First-principles data

Compound	Symmetry	Method	Maximum longitudinal piezoelectric stress coefficient [C/m2]	Maximum longitudinal piezoelectric coefficient d33* [pC/N]	Highest shear-mode piezoelectric charge coefficient [pC/N]	Absolute value of the hydrostatic piezoelectric modulus dh [pC/N]	Piezoelectric voltage constant g33 maximized over crystal orientation [mV m/N]	Maximum thickness-mode electromechanical coupling coefficient k_t² [%]
CdZn3Se4	#215	r2SCAN meta-GGA	0.07	1.0	1.7	0.0	11.2	0.0
MgAl2Se4	#82	r2SCAN+rVV10 and r2SCAN	0.22	3.7	9.2	0.0	55.6	0.9